Calculations on a single Ta adatom on Ni(111) under 1.5% of biaxial compression with RPBE yield a distance to the nearest Ni atom (at the easiest hop's saddle) of 2.24 Å, a height above the clean surface's outermost atom (at the easiest hop's saddle) of 1.71 Å, a Bader charge (at the easiest hop's saddle) of 0.83 e and a magnitude of its Hirshfeld spin moment (at the easiest hop's saddle) of 0.27 μB.